Calculated properties

- Tl4CaF6 (R-3c): r2SCAN magnetic moment per atom 0.00 μ_B/atom
- KScSn2O6 (C2/m): r2SCAN magnetic moment per atom 0.00 μ_B/atom
- half-Heusler PrPdBi: r²SCAN+rVV10 (remark: 4f moments left out) magnetic moment per atom 0.00 μ_B/atom
- CoCO3 (R-3c): r²SCAN+U magnetic moment per atom 0.00 μ_B/atom